Sr2Au3Ag4 [Fmmm, #69]; MACE-MPA-0 (machine-learned potential); cell volume per atom: 22 Å3/atom
Co2Al3 [I4/mmm, #139], at 4.5 GPa; DFT-PBEsol; cell volume per atom: 12 Å3/atom
LuHgPb [P63/mmc, #194]; DFT-PBEsol (remark: doubtful: the cell's symmetry or starting geometry may have kept it from a lower structure); D_calc: 13.11 g/cm³; mean nearest-neighbor separation: 3.056 Å; lattice constant a: 5.088 Å; lattice parameter c: 6.584 Å; mean distance d_avg of the 14 nearest atoms from the Lu site: 3.357 Å
Pt3TaTeSe7 [Pm, #6]; HISS; calculated band gap: 0.0 eV
V2Pb [I4/mmm, #139]; PET-OMat-S (machine-learned potential); Voigt–Reuss–Hill shear modulus: 59.30 GPa; E_Hill: 151.2 GPa; elastic tensor component C11: 195.0 GPa; elastic tensor component C12: 97.10 GPa; elastic tensor component C13: 68.00 GPa; elastic tensor component C33: 162.2 GPa
MgCd5S6 [C222, #21]; DFT (LDA); calculated minimum direct band gap: 1.329 eV
WPtGe [Pnma, #62]; SCAN+rVV10 (remark: doubtful: it includes the strain energy of another functional's geometry); ΔEf: 0.0 eV atom⁻¹
CrRu6Sn [P4/mmm, #123]; rVV10; cell volume per atom: 15 Å3/atom
TaMo7 [P4/mmm, #123], -0.8% uniaxial strain along [110]; DFT-r2SCAN (remark: doubtful); density of states N(E) averaged over approximately EF ± 0.2 eV: 0.481 states/eV per atom
Sc2GeS4 [Fd-3m, #227]; DFT (LDA) (remark: doubtful: it includes the strain energy of another functional's geometry); ΔEf: -1.5 eV atom⁻¹
CdHfF6 [P4/mmm, #123]; SevenNet-0+D3(BJ) (machine-learned potential); cell volume per atom: 21 Å3/atom
YGaCu2O2Se2 [P4mm]; MACE-MPA-0 (machine-learned potential) (remark: without LO-TO splitting); top zone-centre optical mode: 468 cm⁻¹
BaSrY2O5 [P-1, #2], +1.5% biaxial strain in the (001) plane; HSEsol; calculated minimum direct band gap: 4.704 eV
Hf6PtSn [P3, #143]; PET-MAD-S 1.6 (machine-learned potential); ΔEf: -0.4 eV atom⁻¹
CuN3 [I41/amd], at 2 GPa; DSH; calculated band gap: 2.5 eV; vs experimental value: CuN3 (I41/a) at ambient pressure: band gap 4.17 eV
Mn2Co3Si [Cmmm, #65], -3% biaxial strain in the (001) plane; DFT-PBEsol; density of states N(E) averaged over approximately EF ± 0.4 eV: 0.645 states/eV per atom; spin polarization P close to the Fermi level: 47.84 %; maximum atom-resolved spin moment: 2.862 Bohr magnetons; E(ε) − E(0): 20.27 meV atom⁻¹; average in-plane stress (tensile positive): -9.771 GPa
CdHg3Zn4Se8 [P3m1, #156], -0.8% biaxial strain in the (10-10) plane; MACE-MPA-0 (machine-learned potential); cell volume per atom: 27 Å3/atom
NiW3 [Fm-3m, #225]; DFT-PBEsol; minimum optical phonon frequency ω_min at the Γ point (imaginary modes negative): 114.0 cm⁻¹
Ba3NiNb2O9 [P-3m1, #164], -0.75% uniaxial strain along [11-20]; PBEsol+DMFT; calculated band gap: 2.8 eV
Cd4HgO5 [C2/m, #12], +1.2% biaxial strain in the (001) plane; DFT-PBEsol; cell volume per atom: 13 Å3/atom
C6H18B3Cl6N3Pb3 [R3c]; r2SCAN+D3(BJ); cell volume per atom: 14 Å3/atom
BaSc2FeO6 [R-3]; DFT-PBEsol; lattice constant a: 5.695 Å; lattice parameter c: 13.90 Å; D_calc: 4.838 g/cm³; mean nearest-neighbor separation: 1.998 Å; shortest O–neighbor distance in the first coordination shell: 1.885 Å; distance from O to its farthest first-shell neighbor: 2.191 Å
ZrTa5B6 [C2/m], +1% biaxial strain in the (001) plane; SG4; density of states N(E) averaged over approximately EF ± 0.4 eV: 0.210 states/eV per atom; E(ε) − E(0): 3.583 meV atom⁻¹; average in-plane stress (tensile positive): 4.804 GPa
UCo2Si2 [Fmmm, #69]; r2SCAN-L; density of states N(E) averaged over approximately EF ± 0.4 eV: 0.815 states/eV per atom; spin polarization P close to the Fermi level: 23.24 %; maximum atom-resolved spin moment: 2.009 Bohr magnetons